DFT results

Q: What does r2SCAN+D3(BJ) give for SiS2 (I4/mcm, No. 140) (constrained to the SiSe2 lattice)?
A: The calculated band gap is 3.28 eV.

Task: estimate the r2SCAN+rVV10 result for Cu2PtNiAl4 (Imma, No. 74).
Answer: calculated band gap 0.00 eV

Q: What does TASK give for Ba2CoPO6 (Fm-3m) (spins ferromagnetic)?
A: The calculated band gap is 0.00 eV.

Task: estimate the PBEsol result for K2CeCu2S4 (C2/m, No. 12).
Answer: calculated band gap 0.29 eV

Task: estimate the TASK result for BeZnTe2 (P-4m2, No. 115).
Answer: calculated band gap 2.59 eV

Task: estimate the PBEsol result for YZn2AlGa (Pmm2, No. 25).
Answer: calculated band gap 0.00 eV

Q: What does HSE06 give for CdSbSe2I (C2/m, No. 12)?
A: The calculated band gap is 1.75 eV.

Task: estimate the WC result for CaZnSe2 (I-42d, No. 122).
Answer: calculated band gap 1.60 eV

Task: estimate the HSE12s result for Ir3Co (I4/mmm, No. 139).
Answer: calculated band gap 0.00 eV

Task: estimate the PBEsol result for Ba3RhC3N3 (P6_3/m, No. 176) ([11-20] axis strained uniaxially by +1.6%).
Answer: calculated band gap 0.50 eV

Task: estimate the HISS result for Sc3Ag3VS8 (R-3m, No. 166) (constrained to the Sc3Ag3VSe8 lattice).
Answer: calculated band gap 0.00 eV

Task: estimate the HSE06 result for NaSbV4O12 (P-1) (+2% biaxial strain in the (001) plane).
Answer: calculated band gap 2.47 eV

Q: What does LDA give for C9H6FeO8 (P-1, No. 2)?
A: The calculated band gap is 2.15 eV.

Task: estimate the HSE06 result for SmMn2Sn2 (I4/mmm, No. 139) (remark: not the ground state).
Answer: calculated band gap 0.00 eV

Q: What does PBEsol give for Al4NAs3 (Amm2, No. 38) (under 4 GPa)?
A: The calculated band gap is 0.00 eV.

Task: estimate the HSE06 result for Ru3CoAgAl4 (Fmm2, No. 42) (+3.6% (001) biaxial strain).
Answer: calculated band gap 0.00 eV

Task: estimate the vdW-DF3-opt2 result for NaMg5 (P6/mmm, No. 191).
Answer: calculated band gap 0.00 eV

Task: estimate the PBEsol result for Hf3MoN3 (R3m, No. 160).
Answer: calculated band gap 0.00 eV

Task: estimate the HSE06 result for La2Y2PtCu3 (Pmm2) (Pmm2 order with 50% unlike pairs).
Answer: calculated band gap 0.00 eV

Task: estimate the LAK result for rhombohedral BaTiO3.
Answer: calculated band gap 2.69 eV
In experiments on BaTiO3 (perovskite, P4mm), the band gap is 3.3 eV (approximate).

Q: What does HLE17 give for NaAlCr2O8 (C2/m)?
A: The calculated band gap is 2.03 eV.

Task: estimate the rVV10 result for In4Se5S3 (Cm) (Cm order with 52% unlike pairs).
Answer: calculated band gap 0.00 eV

Task: estimate the PBEsol result for ordered Si2.5Ge0.5C2 (Imm2, No. 44) ([100] axis strained uniaxially by +1%).
Answer: calculated band gap 0.00 eV

Q: What does r²SCAN give for Hf3InO (Cmcm, No. 63) ((001) plane strained biaxially by +3%, remaining dimensions unchanged)?
A: The calculated band gap is 0.00 eV.